Computed values

Calculations on the reaction Mo(cht)(CO)3 → Mo(cht)(CO)2* + CO (Mo(cht)(CO)3 = tricarbonyl(cycloheptatriene)molybdenum) on methylated amorphous SiO₂ with 2.8 Si-CH₃/nm² and 1.4 OH/nm² (model of SiOCH) (surface cell area 1.45 nm²) with r2SCAN+rVV10 (remark: one patch of a glass that a learned potential made; the slab may have a lower form) yield a Bader charge of the reacting O atom at the transition state of -1.44 e, a Bader charge of the reacting Mo atom at the transition state of 1.40 e and a Bader charge of the reacting C atom at the transition state of 1.07 e.
Calculations on the reaction O-H* + Hf(NMe2)4 → O-Hf(NMe2)3* + HNMe2 (Hf(NMe2)4 = tetrakis(dimethylamido)hafnium) at a full inhibitor layer of (dimethylamino)trimethylsilane (bound by SiMe3(NMe2) + H* → SiC3H9* + C2H7N; 2.7 per nm²), less one molecule per cell, on a-Al₂O₃ slab with 7.2 surface OH per nm² (surface cell area 1.11 nm²) with r2SCAN+rVV10 (remark: one patch of a glass that a learned potential made; the slab has a lower form) yield a Bader charge of the reacting O atom at the transition state of -1.48 e, a Bader charge of the reacting H atom at the transition state of 0.57 e, a Bader charge of the reacting Hf atom at the transition state of 2.50 e and a Bader charge of the reacting N atom at the transition state of -1.24 e.
With r2SCAN+rVV10, we obtain for the reaction O-H* + Hf(NMe2)4 → O-Hf(NMe2)3* + HNMe2 (Hf(NMe2)4 = tetrakis(dimethylamido)hafnium) at a full inhibitor layer of aniline (bound by aniline + OH* → C6H6N* + H2O; 4.2 per nm²), less one molecule per cell, on a-HfO₂ slab with 6.7 surface OH per nm² (surface cell area 1.19 nm²) (remark: a surface atom is drawn up, over an unknown barrier; an unconfirmed saddle; one patch of a glass that a learned potential made) a Bader charge of the reacting O atom at the transition state of -1.30 e, a Bader charge of the reacting H atom at the transition state of 0.58 e, a Bader charge of the reacting Hf atom at the transition state of 2.45 e and a Bader charge of the reacting N atom at the transition state of -1.27 e.